{"compound": "gaseous Zn(OSiMe3)", "system": "name: (trimethylsiloxo)zinc", "method": "G0W0@ωB97X-D3(BJ)//ωB97X-D3(BJ)", "remark": "not checked against measurements", "binding energy of occupied level 7 (counted from the highest, with levels of like energy grouped) [eV]": 13.3, "binding energy of occupied level 8 (counted from the highest, with levels of like energy grouped) [eV]": 13.7, "binding energy of occupied level 9 (counted from the highest, with levels of like energy grouped) [eV]": 14.1, "binding energy of occupied level 10 (counted from the highest, with levels of like energy grouped) [eV]": 14.3, "binding energy of occupied level 11 (counted from the highest, with levels of like energy grouped) [eV]": 15.3, "binding energy of occupied level 12 (counted from the highest, with levels of like energy grouped) [eV]": 15.5}